{"compound": "VNb3CN3", "space_group": "P3m1", "method": "PBEsol", "electrical resistivity at 300 K [uOhm cm]": 25.2}
{"compound": "ZrNb2N3", "space_group": "P-6m2", "method": "PBEsol", "electrical resistivity at 300 K [uOhm cm]": 28.0}